[r²SCAN] Ni2Ge (P-62m): a-axis lattice constant = 6.443 Å, length of lattice vector c = 2.933 Å
[r²SCAN] D03 Fe3Ge, Ni on the Ge site, 1 in 8: a-axis lattice constant = 5.756 Å, average distance from the impurity site to the 8 nearest atoms = 2.453 Å, change in cell volume per atom = 0.169 %
[HSE06] beta-BeO: a-axis lattice constant = 4.597 Å, length of lattice vector c = 2.678 Å; vs experiment: a = 4.75, c = 2.74 Å (β)
[r²SCAN] TlInBr3 (R3): a-axis lattice constant = 8.018 Å, length of lattice vector c = 19.75 Å